Calculations on B3 BeTe with RPBE yield a calculated band-gap energy of 3.05 eV. Measurements on it find a band gap of 2.8 eV. With PET-OMAD-S (machine-learned potential), we obtain for Rb3As (space group P63/mmc) a minimum optical phonon frequency ω_min at the Γ point (imaginary modes negative) of 33.13 cm⁻¹. With HSE06@PBE, we obtain for NaN3 (space group R-3m) (+1.6% biaxial strain in the (0001) plane) a calculated band-gap energy of 5.34 eV. Calculations on Hf2N2S (space group P-3m1) (at 3 GPa) with PET-OMAD-S (machine-learned potential) yield an atomic volume of 13.7 Å³/atom.